Simulation summary

Within DFT (r2SCAN), Mn_Sc at the Σ5 (210)[001] STGB in L1₂ Al3Sc (substitutional at the most open Sc site, one solute per 1.12 nm²) (remark: not checked against measurements) is found to have a segregation energy from a substitutional site in bulk Al3Sc (negative if bound) of 0.17 eV.